Computed values

wurtzite AlN [P63mc], Li on Al's site next to a vacancy of N, charge -2, spin 1/2, about Cs symmetry, nucleus: Al with 3 N at 1.90 to 1.92 Å, with the most spin by HSE06 (remark: the isotropic part lacks core polarization) → smallest-magnitude principal value of the ²⁷Al hyperfine tensor 438 MHz, aluminum-27 A-tensor principal value ranked second by magnitude 439 MHz, ²⁷Al principal hyperfine constant Aii (largest in magnitude) 513 MHz